DFT results

ZrAuGa (Pnma), (010) surface, 8.0 Å film by PET-OMat-S (machine-learned potential) => surface energy 1.52 J/m2
BaNi2Ge (11-20) (R-3m, rhombohedral), 8.2-Å-thick slab by MACE-MPA-0 (machine-learned potential) => surface energy 0.86 J/m2
lead dioxide (100) (Pnma, orthorhombic), 12.2-Å-thick slab by WC => surface energy 0.60 J/m2
Rh2Cu5 (100) (C2/c, monoclinic), 11.4-Å-thick slab by HSE06 (remark: doubtful: it includes the strain energy of another functional's geometry) => surface energy 1.58 J/m2
Sr2SnO2S2 (010) (C2/m, monoclinic), 9.5-Å-thick slab by r²SCAN+D3(BJ) => surface energy 1.03 J/m2
ScRhPtSn (100) (I-4m2, tetragonal), 6.3-Å-thick slab by mBEEF (remark: doubtful: it includes the strain energy of another functional's geometry) => surface energy 1.47 J/m2
LaYZn2In2 (11-20) (P-3m1, trigonal), 9.3-Å-thick slab by PBEsol => surface energy 1.20 J/m2
BSi2As (110) (I-42d, tetragonal), 7.2-Å-thick slab by PBEsol+D3(BJ) (remark: doubtful: it includes the strain energy of another functional's geometry) => surface energy 2.03 J/m2